Simulation summary

PtNiCuAl3 (P3m1), +2.4% uniaxial strain along [1-100], other dimensions held by PBEsol -> resistivity at 300 K 11.2 μΩ cm
AuAg₂In (I-4m2, No. 119) by r²SCAN -> resistivity at 300 K 6.4 μΩ cm